Simulation summary

## ZrAl3-type Pd3In in I4/mmm, +2% biaxial strain in the (100) plane, other dimensions held
PBEsol results
remark: without LO-TO splitting
top zone-centre optical mode: 188 cm-1

## GaAl3N2As2 in P3m1, on the lattice of GaAl3N2P2
PBEsol results
remark: without LO-TO splitting
top zone-centre optical mode: 713 cm-1

## tetragonal thorium nitride bromide (ThNBr) in No. 129, -1.5% biaxial strain parallel to (001), zero out-of-plane strain
LDA results
remark: doubtful: it relaxed to a cell whose proportions differ from the given one's by over 8%; without LO-TO splitting
top zone-centre optical mode: 575 cm-1

## trigonal MgYSiGe₂ in No. 156
PBEsol results
remark: without LO-TO splitting
top zone-centre optical mode: 299 cm-1

## hexagonal CsCaCO₃F in No. 187, lattice fixed to that of CsPbCO₃F
PBEsol results
remark: without LO-TO splitting
top zone-centre optical mode: 1423 cm-1

## orthorhombic K₃RbBr₄ in No. 65
r2SCAN+D4 results
remark: without LO-TO splitting
top zone-centre optical mode: 139 cm-1

## monoclinic In₄SnO₈ in No. 12, under uniaxial strain of -1.6% in the [001] direction
PBEsol results
remark: without LO-TO splitting
top zone-centre optical mode: 692 cm-1

## Zn5S4Te in R3m, at 4.5 GPa
PBEsol results
remark: without LO-TO splitting
top zone-centre optical mode: 363 cm-1